Zr2ReTc3 (P63/mmc) by r2SCAN meta-GGA → relative width of the superconducting gap distribution on the Fermi surface (r2SCAN functional) 27 %, ξ0 (clean limit, r2SCAN) 18 nm, λL (clean limit, r2SCAN) 71 nm, electron–phonon coupling constant times mean square phonon energy in r2SCAN 282 meV², logarithmic average phonon frequency ω_log in r2SCAN 12.9 meV
MoRh2Zn (P4/mmm, tetragonal) by r2SCAN meta-GGA → relative width of the superconducting gap distribution on the Fermi surface (r2SCAN functional) 175 %, ξ0 (clean limit, r2SCAN) 390 nm, λL (clean limit, r2SCAN) 37 nm, electron–phonon coupling constant times mean square phonon energy in r2SCAN 179 meV², logarithmic average phonon frequency ω_log 17.1 meV